Calculated properties

ordered NbRuGe0.5Si0.5 in Pmc2_1, orthorhombic; DFT (r2SCAN); crystal density 8.947 g/cc; nearest-neighbor distance averaged over all atoms 2.513 Å; lattice parameter a 3.899 Å; b-axis lattice constant 7.325 Å; cell parameter along the c axis 6.351 Å; average distance from the Ru site to its 4 nearest neighbors 2.434 Å
rhombohedral bismuth iron oxide, biaxially strained by +1% in the (11-20) plane; DFT (PBEsol); net spin moment 0.0 Bohr magnetons per atom; vs expt.: BiFeO3 (perovskite): saturation moment per atom 0.01 μB (in a saturating field, 5 K, weak ferromagnetism of canted antiferromagnet, epitaxial film, SQUID magnetometry)
Na2LiWO3Cl3 in R3, rhombohedral; revTPSS (remark: doubtful: it includes the strain energy of another functional's geometry); ΔE_f -1.8 eV/atom
Tl2PdF3I in Amm2, orthorhombic, lattice fixed to that of Cs2PdF3I; hybrid DFT (HSE06); computed band gap E_g 2.2 eV